Calculations on Pt5Rh (P4/mmm, #123) with DFT-r2SCAN yield a resistivity times mean free path, ρλ (along c) of 5.934 10⁻¹⁶ Ω m².
Calculations on Nb2Si (P63/mmc, #194) (on the lattice of Hf2Si) with DFT-PBEsol yield a resistivity times mean free path, ρλ (along c) of 13.10 10⁻¹⁶ Ω m².
Calculations on W2Mo3 (I4/mmm) with DFT-r2SCAN yield a resistivity times mean free path, ρλ (along c) of 7.928 10⁻¹⁶ Ω m².
With DFT-r2SCAN, we obtain for CaPdRhP2 (I-4m2, #119) (on the lattice of CaPdNiP2) a resistivity times mean free path, ρλ (along c) of 10.22 10⁻¹⁶ Ω m².